First-principles data

Within ωB97M-V/SMD//B3LYP-D4, oxidative attack of aqueous ClO⁻ on the Si–H bond of SiH3-H (with 3 extra water molecules treated explicitly, 1 mol L⁻¹ etchant, oxidation via a multistep mechanism) (remark: this method missed its lab check; no saddle was found, so a constrained structure stands in for it) is found to have an electronic energy of the first transition state relative to the separated reactants (Si-O forms) of 6.4 kJ/mol.
Within ωB97M-V/SMD//B3LYP-D4, Si–N bond cleavage in SiF3-NHCH3 (a cluster model of SiCN) by H3PO4 in aqueous solution (3 added explicit waters, c(etchant) = 1 mol/L, along the associative path) (remark: this method missed its lab check; no saddle was found, so a constrained structure stands in for it) is found to have an electronic energy of the first transition state relative to the separated reactants (Si-O forms) of -23.7 kJ/mol.
Within ωB97M-V/SMD//B3LYP-D4, breaking of the Si-H bond of SiF3-H by OH⁻ ions accompanied by N(CH3)4⁺ in aqueous solution (with 3 extra water molecules treated explicitly, 1 mol L⁻¹ preassembled etchant, via an associative pathway) (remark: this method missed its lab check; no saddle was found, so a constrained structure stands in for it) is found to have an electronic energy of the first transition state relative to the separated reactants (Si-O forms) of -21.5 kJ/mol.
the wet-etch step in which aqueous NH2O⁻ breaks the Ge-Si bond of the SiGe cluster model GeH(SiH3)(OH)-SiH3 (1 M etchant, +3 explicit H2O, direct reaction, no adduct formed) was studied in ωB97M-V/SMD//B3LYP-D4 (remark: this method missed its lab check; no saddle was found, so a constrained structure stands in for it), where its electronic energy of the first transition state relative to the separated reactants (Ge-O forms and Ge-Si breaks) equals 25.7 kJ/mol.
Within ωB97M-V/SMD//B3LYP-D4, the breaking of the silicon–silicon bond in SiH3-SiH3 (a molecular model of silicon) by the OH⁻ ion in water (no further explicit waters, etchant at 1 mol/L, associative path) (remark: this method missed its lab check; the vibrations don't confirm a saddle; with so few waters the separated reactants lie too high, so the etchant seems too reactive) is found to have an electronic energy of the first transition state relative to the separated reactants (Si-O forms) of -4.7 kJ/mol.